formula, symmetry, system, method, result
orthorhombic NaBiHf2O6, "Imm2, #44", +2% uniaxial deformation along [001], HSE06, a-axis lattice constant 5.732 Å; lattice parameter b 7.932 Å; unit-cell edge length c 5.877 Å; volumetric mass density 8.514 g/cm^3; nearest-neighbor distance averaged over all atoms 2.115 Å; minimum distance from Bi to its nearest neighbors 2.279 Å
orthorhombic ordered Mg0.8Zn0.2S0.4Se0.6, "Imm2, #44", -, r2SCAN, a-axis lattice constant 4.085 Å; lattice parameter b 20.43 Å; unit-cell edge length c 5.770 Å; volumetric mass density 3.197 g/cm^3; nearest-neighbor distance averaged over all atoms 2.450 Å; minimum distance from Se to its nearest neighbors 2.478 Å
Ag2AlGaS4, I-4, -, r2SCAN, a-axis lattice constant 5.745 Å; unit-cell edge length c 10.36 Å; volumetric mass density 4.281 g/cm^3; nearest-neighbor distance averaged over all atoms 2.339 Å
tetragonal Au4Cu3, "I4/mmm, #139", -, PBEsol, a-axis lattice constant 2.917 Å; unit-cell edge length c 24.00 Å; volumetric mass density 15.91 g/cm^3; nearest-neighbor distance averaged over all atoms 2.588 Å
orthorhombic LaYMn2Ru2P4, "C222, #21", -, r2SCAN, a-axis lattice constant 5.664 Å; lattice parameter b 9.857 Å; unit-cell edge length c 5.670 Å; volumetric mass density 6.964 g/cm^3; nearest-neighbor distance averaged over all atoms 2.450 Å
rhombohedral B2PSb, "R3m, #160", "biaxial ε∥ = +3%, (0001) plane", r2SCAN, a-axis lattice constant 3.573 Å; unit-cell edge length c 16.96 Å; volumetric mass density 4.630 g/cm^3; nearest-neighbor distance averaged over all atoms 2.061 Å; minimum distance from P to its nearest neighbors 1.937 Å; d_max from P to its first coordination shell 2.150 Å
tetragonal AgIn3As2S2, "P-4m2, #115", -, HSE06, a-axis lattice constant 4.221 Å; unit-cell edge length c 11.96 Å; volumetric mass density 5.191 g/cm^3; nearest-neighbor distance averaged over all atoms 2.568 Å; minimum distance from In to its nearest neighbors 2.525 Å; d_max from In to its first coordination shell 2.622 Å
orthorhombic ordered Sc0.25Ga0.5Al0.25N, "Pmm2, #25", +3% uniaxial deformation along [100], r2SCAN, a-axis lattice constant 3.321 Å; lattice parameter b 6.574 Å; unit-cell edge length c 4.412 Å; volumetric mass density 4.610 g/cm^3; nearest-neighbor distance averaged over all atoms 1.946 Å; minimum distance from Al to its nearest neighbors 1.876 Å